Within HSEsol, CI3F3Sn in C2/m is found to have a computed smallest valence-to-conduction band gap at the same k-point of 2.769 eV. AlGa$_2$NAs$_2$ in Imm2 was studied in PBEsol, where its computed bandgap equals 0.00 eV. Hf6Ga2Si in P4/mmm was studied in r²SCAN, where its ρ$_{calc}$ equals 10.77 g cm⁻³, its average nearest-neighbor distance equals 2.696 Å, its lattice parameter along the a axis equals 4.760 Å, its unit-cell edge length c equals 8.430 Å and its mean distance d$_{avg}$ of the 6 nearest atoms from the Si site equals 2.410 Å. Within HSE12, Ag$_2$NiSn in P4/nmm (remark: doubtful: it relaxed to a cell whose proportions differ from the given one's by over 8%) is found to have an electronic density of states near the Fermi level (within about 0.2 eV) of 0.245 states/eV per atom. Within rev-vdW-DF2, B$_4$N$_2$PSb in R3m is found to have a cell volume per atom of 10.6 Å3/atom. Within r2SCAN+D3(BJ), P$_3$AsS$_6$ in P2$_1$/m is found to have an average electron effective mass of 0.30 m₀. Within r²SCAN, NbW$_2$Pt$_2$Al$_4$ in C222 (external pressure of 2 GPa) is found to have a cell volume per atom of 15.4 Å3/atom. Within SCAN, ZrWSn$_2$S$_8$ in C2/m is found to have a computed bandgap of 0.00 eV. Within PBEsol+SOC, Co3Pt2 in P-3m1 (-1.5% biaxial strain in the (0001) plane) is found to have an electronic density of states near the Fermi level (within about 0.2 eV) of 0.924 states/eV per atom, a largest local spin magnetic moment μ$_{spin}$ of 1.798 μB and a largest orbital moment magnitude on any atom of 0.093 μB. C$_6$H$_4$BrNO in P2$_1$ was studied in r2SCAN+D3(BJ), where its computed smallest valence-to-conduction band gap at the same k-point equals 0.924 eV. Ti$_2$TaMo$_5$ in P4$_2$/mmc was studied in EAM (force field), where its bulk elastic modulus equals 209 GPa. WTeO$_6$ in P$\bar{3}$ was studied in r²SCAN (remark: doubtful: two programs disagree under PBEsol), where its hole effective mass (harmonic mean over directions) equals 6.786 m₀.